Computed values

## hydroxyl-covered monoclinic HfO₂(1̄11) with OH densities of 2.3 nm⁻² (terminal) and 2.3 nm⁻² (bridging), C atom (bonded to 2 H, N and C; one of 2 alike) of intact adsorbed SiH3(NEt2), at a coverage of 0.76/nm²
r2SCAN ΔSCF on r2SCAN+rVV10 geometries results
remark: its lab check passed, but had no case like this
C 1s core-level binding energy (CLBE, from the surface's pre-adsorption vacuum level, aligned to one measured peak): 289.80 eV

## Ru(0001)-(2×2) with 0.25 ML of O in hcp sites, C atom (in C12H9Co2O6; bonded to C and 2 Co, and to 2 Ru of the surface) of reacted dicobalt hexacarbonyl tert-butylacetylene (split into C12H9Co2O6 (on O and Ru) and H (on Ru)), at a coverage of 0.57/nm²
PBEsol ΔSCF on r2SCAN+rVV10 geometries results
remark: its lab check passed, but had no case like this; other products may be lower
binding energy of the C 1s photoemission line (zero at the Fermi level, calibrated using one measured line): 284.19 eV

## clean Si(100)-p(2×2) with buckled dimers, C atom (bonded to N and 3 C; C-N 1.48 Å, C-C 1.52 to 1.53 Å) of intact adsorbed SiH2(NHtBu)2, at a coverage of 0.42/nm²
r2SCAN ΔSCF on r2SCAN+rVV10 geometries results
remark: its lab check passed, but had no case like this; at best metastable, as a reacted form is lower
C 1s core-level binding energy (CLBE, from the surface's pre-adsorption vacuum level, aligned to one measured peak): 291.38 eV

## bare (110)-oriented tantalum surface, C atom (in C2H6N; bonded to 3 H and N; one of 2 alike) of the adsorbed product of the step Hf(NMe2)4 → Hf(NMe2)3* + NMe2*, at a coverage of 0.81/nm²
r2SCAN ΔSCF on r2SCAN+rVV10 geometries results
remark: its lab check passed, but had no case like this; the product may have lower forms
binding energy of the C 1s photoemission line (zero at the Fermi level, calibrated using one measured line): 285.48 eV

## bare (110)-oriented molybdenum surface, C atom (bonded to 3 H and C; one of 6 alike) of intact adsorbed 2,2,6,6-tetramethyl-3,5-heptanedione (enol), at a coverage of 0.65/nm²
PBEsol ΔSCF on r2SCAN+rVV10 geometries results
remark: its lab check passed, but had no case like this
binding energy of the C 1s photoemission line (zero at the Fermi level, calibrated using one measured line): 284.84 eV

## β-Si₃N₄(0001) surface with 6.0 NH₂ and 6.0 NH groups per nm², C atom (in a molecule with no bond to the surface; bonded to 2 H, O and C) of intact adsorbed BuOH, at a coverage of 0.67/nm²
r2SCAN ΔSCF on r2SCAN+rVV10 geometries results
remark: its lab check passed, but had no case like this
C 1s core-level binding energy (CLBE, from the surface's pre-adsorption vacuum level, aligned to one measured peak): 290.49 eV

## bare W(110), C atom (bonded to 2 H and 2 C; one of 2 alike) of intact adsorbed trimethyl(pyrrolidino)silane, coverage 0.88 per nm²
PBEsol ΔSCF on r2SCAN+rVV10 geometries results
remark: its lab check passed, but had no case like this
binding energy of the C 1s photoemission line (zero at the Fermi level, calibrated using one measured line): 285.47 eV

## α-cristobalite SiO2(101) with 2.4 OSiMe3 and 2.4 OH per nm², C atom (in a molecule with no bond to the surface; bonded to H, 2 C and Hf; one of 5 alike) of intact adsorbed HfCp(NMe2)3, coverage 0.61 per nm²
PBEsol ΔSCF on r2SCAN+rVV10 geometries results
remark: its lab check passed, but had no case like this; one of several forms of this termination
C 1s core-level binding energy (CLBE, from the surface's pre-adsorption vacuum level, aligned to one measured peak): 289.22 eV